{"formula": "HfN", "sg": "Fm3̄m", "case": "unsupported (111) film with a thickness of 0.65 nm, made, 5-layer slab, Hf-terminated on both sides", "xc": "PBEsol on rescaled r2SCAN geometries", "highest atom-resolved magnetic moment [μ_B]": 0.28, "minimum local magnetic moment (negative if antiparallel to the largest) [μ_B]": -0.01, "summed site magnetic moments Σm_i per 5-atom cell [μ_B]": 0.55}